{"compound": "MgCdO2", "space_group": "P4/mmm, #123", "method": "r²SCAN+D4", "remark": "doubtful: it includes the strain energy of another functional's geometry", "excess enthalpy over a mechanical mixture of Fm-3m CdO and Fm-3m MgO [meV per atom]": 169.8}